DFT results

Within r2SCAN on r2SCAN+rVV10 geometries, an O atom (in C9H21O3Ti; bonded to C and Ti, and to Hf of the surface) of the adsorbed product of the step O-H* + Ti(OiPr)4 → O-Ti(OiPr)3* + iPrOH on a-HfO2 (6.7 OH/nm²) (0.84 nm⁻² coverage) (remark: one small patch, and a learned potential made the glass; the product may have lower forms) is found to have a Bader charge of O (ground state) of -1.22 e, a Bader charge of O (with the core hole, counting its charge) of -0.73 e and an adsorbate's gain of Bader electrons with the core hole (which overstates the charge transfer) of 0.20.